Calculated properties

strained cells' levels (r²SCAN, without spin-orbit coupling) run on barium aluminum niobate (space group Fm-3m, no. 225), temperature: 600, bands: hse06, carriers: electrons, doping: 21 finished: deformation potential constant E_1 for electrons = 0.7 eV
r2SCAN meta-GGA run on half-Heusler IrHfSb, temperature: 300, carriers: electrons, doping: 19 finished: deformation potential constant E_1 for electrons = 7.4 eV, electronic relative permittivity ε_el provided to AMSET = 14.3, DC dielectric constant specified in the AMSET settings = 20.1, effective polar phonon frequency in energy units = 25 meV, longitudinal modulus used as AMSET input = 274 GPa
r2SCAN meta-GGA run on ZnGa2GeO6 (space group R3), temperature: 300, carriers: electrons, doping: 19 finished: deformation potential constant E_1 for electrons = 10.50 eV, electronic relative permittivity ε_el provided to AMSET = 4.1, DC dielectric constant specified in the AMSET settings = 15.0, effective polar phonon frequency in energy units = 74 meV, longitudinal modulus used as AMSET input = 360 GPa
strained cells' levels (r²SCAN, without spin-orbit coupling) run on PdTaCu₃Te₄ (space group P-43m, no. 215), temperature: 300, bands: hse06, carriers: electrons, doping: 19 finished: deformation potential constant E_1 for electrons = 2.3 eV
strained cells' levels (r²SCAN, without spin-orbit coupling) run on 1T-stannic selenide (space group P-3m1, no. 164) finished: deformation potential constant E_1 for electrons = 2.0 eV